crystal  symmetry  method  enthalpy of formation [eV atom⁻¹]
SrCuSn4  P21/m  r2SCAN  -0.2
Au3Pd4Ge  I4/mmm, tetragonal  r2SCAN  -0.2
C12H14N2O5  P-1, triclinic  r²SCAN+rVV10  -0.4
CoBa2Br6  P21/c, monoclinic  r²SCAN+U+rVV10  -1.9
Ni4V2HfAs4  Pm, monoclinic  r2SCAN  -0.6
Cu2BrCl  I-42d  r2SCAN  -0.4
Ca3Ga2Si2  Immm  r2SCAN  -0.6
C12H11I2N2ORh  P-1, triclinic  r²SCAN+rVV10  -0.1